- amorphous SiO2 surface model (OH coverage = 4.1 nm⁻²), band of the Si-O stretch of OH bonded to Si (the higher in wavenumber of 2 such; 2 modes per cell) at the reacting site after the step O-H* + SiMe3(NMe2) → O-SiMe2(NMe2)* + CH4, simulation cell of 1.5 nm²: rev-vdW-DF2 (remark: such values missed their lab check in r2SCAN+rVV10; one small patch, and a learned potential made the glass; the product may have lower forms) harmonic freq. (intensity-weighted avg.) 953 cm-1